Computed values

PBEsol run on InGaAl4N6 in Cm finished: energy of mixing from GaAl2N3 and InAl2N3 in the Cmc21 structure = 9.390 meV/atom